Within r²SCAN+rVV10 on r²SCAN geometries, the recoil ejection of HfF from the surface of initially bare amorphous HfO2, then modified (added HF: 0.8 per nm²) (kick along the outward normal to the group HfF as a whole, which has 5 Hf-O bonds to the surface and whose Hf lies 2.00 Å below the highest atom, 1.19 nm² cell at 0 K) (remark: not checked against measurements; a learned potential made the glass) is found to have a rigid separation energy of neutral HfF from the surface (no atoms relaxed) of 19.62 eV.